Calculated properties

compound, system, functional, remark, result
amorphous SiO2 with 4.1 OH per nm², "reaction O-[C5H10F3Si]* + Ru(EtCp)2 → O-Ru(EtCp)* + [C5H10F3Si]EtCp (Ru(EtCp)2 = bis(ethylcyclopentadienyl)ruthenium) at a full inhibitor layer of (dimethylamino)dimethyl(3,3,3-trifluoropropyl)silane (bound by SiMe2(C2H4CF3)(NMe2) + H* → SiC5H10F3* + C2H7N; 2.1 per nm²), 1.45 nm² cell, gas at 10 Pa", transition-state theory on rev-vdW-DF2//r2SCAN+rVV10, not checked against measurements; a higher saddle may lie on the way; one patch of a glass that a learned potential made; the slab has a lower form; with estimated vibrations, log10 of the rate constant of the reaction from the adsorbed state in s⁻¹ (250 °C) -22.0
amorphous MoO3 with 4.1 OH per nm² (a model of molybdenum's native oxide), "reaction Ru(EtCp)2 → C14H17Ru* + H* (by C-H scission; Ru(EtCp)2 = bis(ethylcyclopentadienyl)ruthenium) at a full inhibitor layer of pyridine (bound by pyridine → C5H4N* + H*; 2.0 per nm²), 1.46 nm² cell, gas at 10 Pa", transition-state theory on rev-vdW-DF2//r2SCAN+rVV10, "not checked against measurements; a higher saddle may lie on the way; a structure isn't fully relaxed; from a constrained structure, not a true saddle; its electronic state is in doubt; one patch of a glass that a learned potential made; with estimated vibrations", log10 of the rate constant of the reaction from the adsorbed state in s⁻¹ (250 °C) -21.2
amorphous HfO2 with 6.7 OH per nm², "reaction [C6H5FN]* + HfCl4 → Cl* + [C6H5FN]HfCl3 at a full inhibitor layer of FC6H4NH2 (bound by FC6H4NH2 + OH* → C6H5NF* + H2O; 3.3 per nm²), less one molecule per cell,, 1.19 nm² cell, gas at 10 Pa", transition-state theory on optB88-vdW//r2SCAN+rVV10, "not checked against measurements; from a constrained structure, not a true saddle; one patch of a glass that a learned potential made; with estimated vibrations", log10 of the rate constant of the reaction from the adsorbed state in s⁻¹ (250 °C) 0.0
(110) face of tungsten with a half monolayer of atomic oxygen adsorbed in threefold hollow positions (2×1 periodicity), "reaction Hf(NMe2)4 → Hf(NMe2)3* + NMe2* (Hf(NMe2)4 = tetrakis(dimethylamido)hafnium) at a full inhibitor layer of butanethiol (bound by BuSH → C4H9S* + ½ H2; 5.3 per nm²), less one molecule per cell,, 1.70 nm² cell, gas at 10 Pa", transition-state theory on optB88-vdW//r2SCAN+rVV10, "not checked against measurements; from a constrained structure, not a true saddle; the reference layer relaxed to a lower form; with estimated vibrations", log10 of the rate constant of the reaction from the adsorbed state in s⁻¹ (250 °C) -22.7
OH-terminated amorphous Ta2O5 (4.7 OH nm⁻²), "reaction O-H* + SiMe3(NMe2) → O-SiMe3* + HNMe2 (SiMe3(NMe2) = (dimethylamino)trimethylsilane), 1.27 nm² cell, gas at 10 Pa", transition-state theory on rev-vdW-DF2//r2SCAN+rVV10, this method missed its lab check on sticking probabilities; a lower path may exist; one patch of a glass that a learned potential made; the slab has a lower form, log10 of the rate constant of the reaction from the adsorbed state in s⁻¹ (250 °C) 8.2; log10 of the reverse rate constant in s⁻¹ (250 °C) 2.1; log10 of the reaction probability per collision (250 °C) -2.8
bare Cu(111), "reaction Ru(tmm)(CO)3 → Ru(tmm)(CO)2* + CO* (Ru(tmm)(CO)3 = tricarbonyl(trimethylenemethane)ruthenium) at a full inhibitor layer of hexafluoroacetylacetone (enol) (bound by Hhfac → C5HO2F6* + ½ H2; 2.7 per nm²), 1.48 nm² cell, gas at 10 Pa", transition-state theory on optB88-vdW//r2SCAN+rVV10, "not checked against measurements; a higher saddle may lie on the way; from a constrained structure, not a true saddle; the inhibitors move aside, over an unknown barrier; with estimated vibrations", "log10 of the rate constant of the reaction from the adsorbed state in s⁻¹ (250 °C) -8.3; log10 of the forward rate per site in s⁻¹, ignoring the reverse reaction (250 °C) -17.7"
"Co (0001), bare", "reaction [C2H5O]* + MoCl5 → Cl* + [C2H5O]MoCl4* at a full inhibitor layer of ethanol (bound by EtOH → C2H5O* + ½ H2; 5.4 per nm²), 1.47 nm² cell, gas at 10 Pa", transition-state theory on rev-vdW-DF2//r2SCAN+rVV10, "not checked against measurements; from a constrained structure, not a true saddle; its electronic state is in doubt; the adsorbed precursor is ionized, so this holds only at about one per cell; the rate leaves out the wait in a deeper state, so may be far too fast; the top may be a constrained point on the way into the layer; with estimated vibrations", log10 of the rate constant of the reaction from the adsorbed state in s⁻¹ (400 °C) 7.7
"model native oxide of W: a-WO3, 4.1 OH nm⁻²", "reaction [C2H3O2]* + MoCl5 → Cl* + [C2H3O2]MoCl4 at a full inhibitor layer of acetic acid (bound by AcOH + OH* → C2H3O2* + H2O; 3.4 per nm²), 1.46 nm² cell, gas at 10 Pa", transition-state theory on rev-vdW-DF2//r2SCAN+rVV10, "not checked against measurements; from a constrained structure, not a true saddle; one patch of a glass that a learned potential made; with estimated vibrations", log10 of the rate constant of the reaction from the adsorbed state in s⁻¹ (400 °C) -1.2
TiN(100) (clean surface), "reaction Ru(cymene)(chd) → Ru(chd)* + cymene* (Ru(cymene)(chd) = (1,3-cyclohexadiene)(p-cymene)ruthenium) at a full inhibitor layer of bis(dimethylamino)dimethylsilane (bound by SiMe2(NMe2)2 → SiC4H12N* + C2H6N*; 1.1 per nm²), less one molecule per cell,, 1.78 nm² cell, gas at 10 Pa", transition-state theory on rev-vdW-DF2//r2SCAN+rVV10, "not checked against measurements; from a constrained structure, not a true saddle; with estimated vibrations", log10 of the rate constant of the reaction from the adsorbed state in s⁻¹ (250 °C) -10.3
"Si(100)-(2×1), with one H on each dimer atom", "reaction Ru(acac)2(CO)2 → Ru(acac)(CO)2* + acac* (opening one of the surface's Si-Si bonds; Ru(acac)2(CO)2 = bis(acetylacetonato)dicarbonylruthenium), 2.36 nm² cell, gas at 10 Pa", transition-state theory on rev-vdW-DF2//r2SCAN+rVV10, this method missed its lab check on sticking probabilities; a higher saddle may lie on the way; a lower path may exist; the saddle may be that of another motion; with estimated vibrations, log10 of the rate constant of the reaction from the adsorbed state in s⁻¹ (250 °C) -2.3
fluorine-functionalized amorphous Al2O3 at a coverage of 7.2 F/nm², "reaction HfCl4 → HfCl3* + Cl* at a full inhibitor layer of (dimethylamino)trimethylsilane (bound by SiMe3(NMe2) → SiMe3(NMe2)*; 0.9 per nm²), 1.11 nm² cell, gas at 10 Pa", transition-state theory on optB88-vdW//r2SCAN+rVV10, "not checked against measurements; from a constrained structure, not a true saddle; one patch of a glass that a learned potential made; the slab has a lower form; with estimated vibrations", log10 of the rate constant of the reaction from the adsorbed state in s⁻¹ (250 °C) 6.3
"hydroxylated monoclinic ZrO2(-111), with 4.5 bridging OH per nm²", "reaction Zr(NMe2)4 → Zr(NMe2)3* + NMe2* (Zr(NMe2)4 = tetrakis(dimethylamido)zirconium) at a full inhibitor layer of butanethiol (bound by BuSH + OH* → C4H9S* + H2O; 3.0 per nm²), less one molecule per cell,, 1.33 nm² cell, gas at 10 Pa", transition-state theory on ωB97M-V//r2SCAN+rVV10, "not checked against measurements; a lower path may exist; from a constrained structure, not a true saddle; the rate leaves out the wait in a deeper state, so may be far too fast; the top may be a constrained point on the way into the layer; the top of the way in, as none of the reaction's own was located; with estimated vibrations", log10 of the rate constant of the reaction from the adsorbed state in s⁻¹ (250 °C) 5.4